DFT results

DFT (r2SCAN) run on AuCa2O6Y in No. 225 (remark: without LO-TO splitting) finished: top zone-centre optical mode = 825 cm⁻¹
r2SCAN+D3(BJ)-ATM run on Ca2CdO3 in No. 71 (remark: without LO-TO splitting) finished: top zone-centre optical mode = 748 cm⁻¹